| formula | symmetry | system | theory | remark | result |
|---|---|---|---|---|---|
| (10-10) face of AlN whose topmost Al atoms each carry one NH₂ and whose topmost N atoms each carry one H | - | band of the wag of NH2 bonded to Al (mixed with the torsion of NH2 bonded to Al; 5 modes per cell) at the reacting site before the step N-H* + MoO2Cl2 → N-MoO2Cl* + HCl, 0.9 nm² supercell | rev-vdW-DF2 | not checked against measurements; less sure, as it couples to atoms that were held | infrared intensity per cell for polarization perpendicular to the surface 3.7 km/mol |
| Ti | P63/mmc | Cl migration by the interstitial mechanism, in the fastest direction, within the (001) plane | r2SCAN + harmonic transition-state theory | not checked against measurements | log₁₀ D (D in m²/s) at 100 °C -23.2; log₁₀ D (D in m²/s) at 400 °C -15.7; log₁₀ D (D in m²/s) at 800 °C -12.3; activation energy for diffusion from the Arrhenius slope at 400 °C 1.25 eV; log₁₀[D₀/(m² s⁻¹)] at 400 °C -6.4 |
| zincite (ZnO) | - | Pd_Zn, charge -1, spin 1/2, about Cs symmetry, nucleus: O with 4 Zn at 1.98 to 1.99 Å, 3.09 Å from the atom with the most spin | HSE | - | Np↑ − Np↓ in the atom's PAW sphere 0.015 electrons |
| SiO2 on Si0.75Ge0.25(001) strained to Si | - | Si dangling bond (backed by two Si and one Ge, a centre of the Pb family) near the interface, 0.9 Å into the Si0.75Ge0.25 from interface 1, total charge 0, reaction: Si-F + H2O → Si-OH + HF | r2SCAN + transition-state theory with a kT/h prefactor | one path at one site in one model; not checked against measurements | base-10 logarithm of the reverse rate constant (s⁻¹) including zero-point energy at 125 °C 1.9; base-10 logarithm of the reverse rate constant (s⁻¹) including zero-point energy at 400 °C 6.6 |